| crystal | symmetry | method | result |
|---|---|---|---|
| YZn2Ga3 | P-1 | DFT-r2SCAN | Y 4d orbital occupancy per atom 2.1; band center ε_4d − EF of occupied Y states -2.40 eV; Zn 3d orbital occupancy per atom 9.9; band center ε_3d − EF of occupied Zn states -7.74 eV; Ga 4s orbital occupancy per atom 1.2; band center ε_4s − EF of occupied Ga states -6.72 eV |
| La-Mg-Zn compound La₃Mg₂Zn₇ | R3̄m | DFT-r2SCAN | La 5d orbital occupancy per atom 3.0; band center ε_5d − EF of occupied La states -1.71 eV; La 4f orbital occupancy per atom 0.2; band center ε_4f − EF of occupied La states -1.04 eV; Zn 3d orbital occupancy per atom 10; band center ε_3d − EF of occupied Zn states -7.22 eV |
| La2RuIrIn4 | Amm2 | DFT-r2SCAN | La 5d orbital occupancy per atom 2.1; band center ε_5d − EF of occupied La states -2.80 eV; La 4f orbital occupancy per atom 0.3; band center ε_4f − EF of occupied La states -1.70 eV; Ru 4d orbital occupancy per atom 7.5; band center ε_4d − EF of occupied Ru states -1.97 eV |
| F5 Fe6 O7 | C2 | r2SCAN+U | Fe 3d orbital occupancy per atom 5.6; occupied Fe 3d band center relative to the valence band maximum -5.65 eV; O 2p orbital occupancy per atom 5.1; occupied O 2p band center relative to the valence band maximum -2.55 eV; F 2p orbital occupancy per atom 5.7; occupied F 2p band center relative to the valence band maximum -4.51 eV |
| LaNbIr2Al | I-4m2 | DFT-r2SCAN | Ir 5d orbital occupancy per atom 7.9; band center ε_5d − EF of occupied Ir states -3.28 eV; Al 3p orbital occupancy per atom 2.1; band center ε_3p − EF of occupied Al states -3.43 eV |
| C18H20N2S2 | P-1 | r2SCAN+rVV10 | S 3p orbital occupancy per atom 3.9; occupied S 3p band center relative to the valence band maximum -3.04 eV |
| LaAl8 | I4/mmm | DFT-r2SCAN | La 5d orbital occupancy per atom 2.8; band center ε_5d − EF of occupied La states -2.49 eV; La 4f orbital occupancy per atom 0.2; band center ε_4f − EF of occupied La states -1.13 eV; Al 3p orbital occupancy per atom 2.0; band center ε_3p − EF of occupied Al states -4.05 eV |
| titanium vanadium indium nitride Ti₄V₂In₃N₃ | C2/c | DFT-r2SCAN | In 5p orbital occupancy per atom 2.3; band center ε_5p − EF of occupied In states -3.45 eV; N 2p orbital occupancy per atom 4.1; band center ε_2p − EF of occupied N states -5.82 eV |